Simulation summary

Within r2SCAN, LiIr3O8 (space group Cmmm, No. 65) is found to have a shear modulus of 90 GPa and a Young's modulus of 234 GPa.
Within r2SCAN+rVV10, Na2Cu2SeS (space group P-6m2) is found to have a shear modulus of 28 GPa and a Young's modulus of 70 GPa.
ScTi2N3 (space group Immm, No. 71) was studied in PBEsol, where its shear modulus equals 191 GPa and its Young's modulus equals 465 GPa.
Co17Al15 (space group P4/mmm, No. 123) was studied in r2SCAN, where its shear modulus equals 122 GPa and its Young's modulus equals 299 GPa.